DFT results

| crystal | symmetry | theory | result |
|---|---|---|---|
| NbW2S6 | Cm | r2SCAN+D3(BJ) | average DOS within approximately ±0.2 eV of the Fermi level 0.302 states/eV per atom |
| SnSi3 | Fmm2, No. 42 | DFT (r2SCAN) | formation energy per atom 0.2 eV/atom |